Simulation summary

SrMg2P2O8 (P-3); HSE; calculated E$_g$: 6.7 eV
ordered Ge$_{0.25}$Si$_{0.75}$ (No. 59), (100) slab, 11.7 Å thick hydrogen-passivated film; HISS; calculated E$_g$: 1.9 eV